DFT results

PET-MAD-S 1.6+D3(BJ) (machine-learned potential) run on WRb2O4 (space group #12), ε_biax = +2.25% in the (001) plane finished: strain energy = 3.739 meV per atom, mean biaxial stress (tension positive) = 1.254 GPa
LDA run on Ta2W2Se7Te (space group #6) finished: near-Fermi-level density of states (DOS, window half-width ≈ 0.4 eV) = 0.451 states/eV per atom